Simulation summary

| Formula | Space group | System | Method | Remark | Isotropic component of the boron-11 hyperfine interaction [MHz] | ¹¹B anisotropic hyperfine constant b (A∥ = a + 2b) [MHz] |
|---|---|---|---|---|---|---|
| h-BN | P63/mmc | Al on B's site next to B on N's site, at the measured lattice, charge +3, spin 1/2, about Cs symmetry, nucleus: B with 3 N at 1.42 to 1.51 Å, 2.55 Å from the atom with the most spin, mean of 2 alike | HSE06 | in a test radical the isotropic part was over 25% off the all-electron value | 17.7 | 1.81 |